We ran r2SCAN+rVV10 on Pt/Cu(111) (single adatom) and found that its d_min(adatom–Cu) at the saddle point of the lowest-energy hopping path is 2.38 Å, its vertical distance above the clean surface's outermost atom at the saddle of the minimum-barrier hop is 1.85 Å, its Bader charge at the saddle point for the most favorable hop is -0.48 e and its Hirshfeld spin moment (absolute value) of the diffusing adatom at the top of the lowest hopping barrier is 0.00 Bohr magnetons.